## TaAu [P4/nmm]
PBEsol results
V/N: 17 Å³/atom

## LiNbO3-type O3TiZn [R3c, #161], -1.5% uniaxial strain along [0001]
PBEsol results
V/N: 10 Å³/atom

## HfN [P-62m]
HSE06 results
remark: without LO-TO splitting
highest Γ-point phonon frequency: 749 1/cm

## S2SnTe2Zr [Cm, #8]
rVV10 results
V/N: 29 Å³/atom

## half-Heusler PtSbSc, -3% biaxial strain in the (110) plane
PBEsol results
computed direct band gap: 0.921 eV

## Sc2ZnO4 [R3m], at 4 GPa
RS-DDH results
computed direct band gap: 5.474 eV

## Ge2Ti2Y [I4/mmm, #139]
PBEsol results
minimum optical phonon frequency ω_min at the Γ point (imaginary modes negative): 135.8 1/cm
e-ph resistivity at 300 K (I ∥ ab): 32.82 micro-ohm cm
ρph(300 K) along c: 26.37 micro-ohm cm
electron-phonon coupling strength λ: 0.374
electronic mean free path ℓ at 300 K: 4.115 nm

## Al4As4Ga3P3 [R3m, #160]
PBEsol results
K0: 77 GPa

## RhTi5 [P4/mmm, #123]
r2SCAN results
calculated density: 5.801 g/cm^3
average nearest-neighbor distance: 2.749 angstrom
unit-cell edge length a: 3.033 angstrom
lattice constant c: 10.65 angstrom
⟨dNN⟩ (Rh site, 12-fold coordination): 2.790 angstrom

## BaGa2Rh3 [P6/mmm, #191]
SevenNet-0 (machine-learned potential) results
heat of formation: -0.7 eV atom⁻¹

## wurtzite AlAs
DD-PBE0 results
computed direct band gap: 2.371 eV
experiment: AlAs (zincblende, F-43m): smallest direct gap 3.03 eV (300 K, excitonic gap, high impurity content, photoluminescence)

## Al5P4As [Imm2]
PBEsol results
remark: doubtful
one-third of the trace of the high-frequency dielectric tensor: 8.562
lattice thermal conductivity at 300 K, averaged over x, y and z: 38.14 W/mK
direction-averaged lattice contribution to the thermal conductivity at 300 K with every element isotopically pure: 38.14 W/mK
directionally averaged long-wavelength refractive index: 2.926